Simulation summary

When Pt2Rb3CsCl12 (P-4m2) is calculated with MACE-MPA-0 (machine-learned potential), the bulk modulus is 10 GPa.

When a bromine atom occupying a tellurium lattice site (Br(Te)) in ZrTe2 (P-3m1) (-0.75% biaxial strain in the (0001) plane, 1/18 doping) is calculated with DFT-LDA (remark: doubtful: it includes the strain energy of another functional's geometry), the substitution energy is -1.33 eV.

We ran DFT-LDA on a 2D slab of MoWO6 (Pmn2_1) (layer number N = 1) (remark: doubtful) and found that its ionization energy is 8.86 eV.

We ran CHGNet 0.3.0 (machine-learned potential) on VNb2TaO8 (P-1) and found that its elastic Debye temperature is 384.5 K.

We ran GW (G0W0 from PBE) on ZrGeSi2N4O2 (P1) and found that its computed band gap is 5.31 eV.

When a gallium atom occupying an aluminum lattice site (Ga(Al)) in AlRu (R-3m) (-1.5% biaxial strain in the (111) plane, 1/16 doping) is calculated with GGA-PBEsol, the substitution energy is 0.60 eV.

When AlNaKCsH6 (F-43m) is calculated with GGA-PBEsol, the density is 2.677 g/cm³, the mean distance to the nearest neighbour is 2.072 Å, the lattice constant a is 8.271 Å, the mean distance from Cs to its 12 nearest neighbours is 2.938 Å and the mean distance from K to its 12 nearest neighbours is 2.938 Å.

When a phosphorus atom occupying a carbon lattice site (P(C)) (site 1 of 2) in SiC (Cmc2_1) (+2% biaxial strain in the (11-20) plane, 1/16 doping) is calculated with TPSS (remark: doubtful: it includes the strain energy of another functional's geometry), the substitution energy is 2.58 eV.

We ran r2SCAN meta-GGA on the (100) surface of CoFe (Cmmm) (7.1 Å film) (remark: doubtful: it includes the strain energy of another functional's geometry) and found that its surface energy is 2.78 J/m².

When Ti substituting for Sc in La2ScAlO6 (R-3) (1 in 4) is calculated with vdW-DF-C09, the net spin moment of the cell is 1 μB and the largest spin moment on one atom is 0.691 μB.

When PdPt2Ni12 (C2/m) is calculated with r2SCAN meta-GGA (remark: doubtful: it includes the strain energy of another functional's geometry), the energy of mixing from PdNi4 and PtNi4 in the R-3m structure is -2.689 meV/atom.

When a 2D slab of MoNbS4 (Cm) (3 monolayers) is calculated with PBE+D3(BJ), the mean distance to the nearest neighbour is 2.418 Å, the height between the outermost atoms is 14.89 Å and the mean spacing of the layers is 5.869 Å.

We ran PET-MAD-S 1.6 (machine-learned potential) on the (010) surface of Be2CdZnTe3Se (Cm) (4.1 Å film) and found that its surface energy is 0.29 J/m².

When a (010) film of Ni4GeSi (about 10 Å thick (on the ordered crystal's own axes)) is calculated with GGA-PBEsol, the lattice constant a is 3.741 Å, the lattice constant b is 7.087 Å, the mean distance to the nearest neighbour is 2.305 Å and the height between the outermost atoms is 9.350 Å.

When SiC7 (P-43m) is calculated with GGA-PBE, the lattice constant a is 3.810 Å.

When GeSiO4 (001) (P2_1) (d_slab = 7.0 Å) is calculated with PET-OMat-S (machine-learned potential), the surface energy is 1.41 J/m².

We ran MACE-MPA-0 (machine-learned potential) on Pd4Ni2Sn2Ge (Pm) and found that its shear modulus (Hill average) is 27.44 GPa, its Young's modulus (Hill average) is 76.93 GPa, its highest zone-centre vibration of the computed cell is 270.2 cm⁻¹, its Poisson's ratio (Hill average) is 0.402, its longitudinal speed of sound in a polycrystal is 4.115 km/s and its transverse speed of sound in a polycrystal is 1.667 km/s.

We ran DFT-LDA on a 2D slab of ZrHfS4 (C2/m) (layer number N = 1) and found that its computed smallest direct gap is 0.985 eV.

When AlGa7P8 (P3m1) is calculated with HSE06@PBE, the computed widest gap near the Fermi level is 2.127 eV and the computed gap between filled and empty levels is 2.127 eV.

When VZr2C3 (Immm) is calculated with PET-OMat-S (machine-learned potential), the volume is 11.7 Å³ per atom.

When HfPbO3 (Pbam) is calculated with SevenNet-l3i5 (machine-learned potential), the formation energy is -2.58 eV per atom.

We ran EAM (force field) on L12 Pt3Cu and found that its volume is 13.9 Å³ per atom.

When CuAuPtCo (110) (Pmm2) (d_slab = 8.9 Å) is calculated with GGA-PBE, the work function is 5.11 eV.

We ran SevenNet-0+D3(BJ) (machine-learned potential) on Bi4Sb4S6Te3Se3 (Pm) and found that its highest zone-centre vibration of the computed cell is 255.6 cm⁻¹ and its energy of mixing from Bi2Sb2S3Se3 and Bi2Sb2S3Te3 in the Cm structure is 13.13 meV/atom.

We ran r2SCAN+D3(BJ) on a tin atom occupying an aluminum lattice site (Sn(Al)) (site 4 of 4) in Al4TeSe2S (P3m1) (ε_biaxial = +0.75%, strain plane (0001) in the ordered-cell basis, Sn doping level 25%) and found that its computed gap between filled and empty levels is 0.000 eV.

We ran WC on a tellurium atom occupying a selenium lattice site (Te(Se)) in Mg3S2Se (P-3m1) (1 out of 4) and found that its computed widest gap near the Fermi level is 1.446 eV and its computed gap between filled and empty levels is 1.446 eV.

We ran LAK on Zn2BeS2Te (010) (Imm2) (d_slab = 7.8 Å) and found that its ionization energy is 4.98 eV.

We ran GGA-PBEsol on the neutral boron interstitial (B(i)) in Zr3CN2 (P-3m1) (pure-element reservoirs, 24-atom supercell) and found that its formation energy is 3.34 eV.

When a nitrogen atom occupying an oxygen lattice site (N(O)) (next to 2 Al and 1 Si) in Al2Ga2SiO8 (Cm) (6.25% N substitution) is calculated with r2SCAN meta-GGA, the net spin moment of the cell is 1 μB and the largest spin moment on one atom is 0.575 μB.

When wurtzite CdTe (10-10) (d_slab = 4.0 Å) is calculated with WC, the ionization energy is 5.30 eV. As measured, CdTe (F-43m) has an ionisation energy of 5.8 eV.

We ran GGA-PBEsol on Heusler SnFe2Ti (110) (Fm-3m) (d_slab = 8.4 Å) (remark: doubtful) and found that its mean distance to the nearest neighbour is 2.449 Å, its distance between the film's outermost nuclei is 6.896 Å and its shortest distance between two atoms is 2.373 Å.

When Al3GaAs2SbP (Pm) is calculated with GGA-PBEsol, the formation energy is -0.33 eV per atom.